Simulation summary

According to RPBE, intergranular diffusion of P along the Σ5 (310)[001] symmetrical tilt boundary in fcc Ir (remark: the same calculation in r2SCAN missed its lab check) has an energy of the substitutional P above the most stable state of P there of 0.69 eV and an energy of the P interstitial or interstitialcy above the most stable state of P there of 0.00 eV.